Task: estimate the SCAN result for the (11-20) surface of SrLaAsS (R3m) (8.6 Å film).
Answer: conduction band minimum below the vacuum level 2.58 eV

Task: estimate the r2SCAN+D4 result for the (110) surface of Sr4CaO5 (I4/m) (5.6 Å film).
Answer: conduction band minimum below the vacuum level 1.03 eV

Q: What does DFT (r2SCAN) give for BeCdSSe(112̄0) (P3m1, No. 156) (t_film = 5.7 Å)?
A: The conduction band minimum below the vacuum level is 3.47 eV.

Q: What does vdW-DF3-opt2 give for InAlBP₃(110) (Pmn2₁, No. 31) (t_film = 10.5 Å)?
A: The conduction band minimum below the vacuum level is 4.50 eV.

Q: What does hybrid DFT (HSE06) give for Rb₂PdCl₃I(110) (Amm2, No. 38) (t_film = 10.3 Å)?
A: The conduction band minimum below the vacuum level is 3.48 eV.

Q: What does HISS give for BaCeN₂(112̄0) (P6₃/mmc, No. 194) (t_film = 5.5 Å)?
A: The conduction band minimum below the vacuum level is 1.09 eV.

Q: What does HSE06+D3(BJ) give for a 2D sheet of VSCl (C2/m, No. 12) (1-layer) (remark: doubtful: this k-mesh is coarse for a metal)?
A: The conduction band minimum below the vacuum level is 4.96 eV.

Task: estimate the HSE12 result for Zn₃SeTe₂(101̄0) (P6₃mc, No. 186) (t_film = 10.9 Å).
Answer: conduction band minimum below the vacuum level 3.35 eV

Task: estimate the DFT (r2SCAN) result for a 2D sheet of BiSeBr (remark: doubtful).
Answer: conduction band minimum below the vacuum level 4.55 eV

Q: What does LDA+U+SOC give for a 2D sheet of UB₂O₆ (C2, No. 5) (2 ML)?
A: The conduction band minimum below the vacuum level is 4.86 eV.

Q: What does hybrid DFT (HSE06) give for V₄AgS₈(001) (I4̄m2, No. 119) (t_film = 4.8 Å) (remark: doubtful)?
A: The conduction band minimum below the vacuum level is 5.29 eV.

Task: estimate the hybrid DFT (HSE06) result for GaB₃N₃P(112̄0) (P3m1, No. 156) (t_film = 4.3 Å).
Answer: conduction band minimum below the vacuum level 4.16 eV

Q: What does DFT (r2SCAN) give for Pb₂SnSSe₂(100) (Imm2, No. 44) (t_film = 6.3 Å)?
A: The conduction band minimum below the vacuum level is 4.18 eV.

Task: estimate the DFT (r2SCAN) result for K₂MnCl₄Br₂(101) (I4/mmm, No. 139) (t_film = 22.6 Å).
Answer: conduction band minimum below the vacuum level 5.79 eV

Q: What does HSE12s give for the (010) surface of Rb2CuVS4 (Fddd) (6.6 Å film)?
A: The conduction band minimum below the vacuum level is 2.55 eV.

Q: What does hybrid DFT (HSE06) give for Be₂Zn₃SSe₄(010) (Cm, No. 8) (t_film = 3.8 Å)?
A: The conduction band minimum below the vacuum level is 2.68 eV.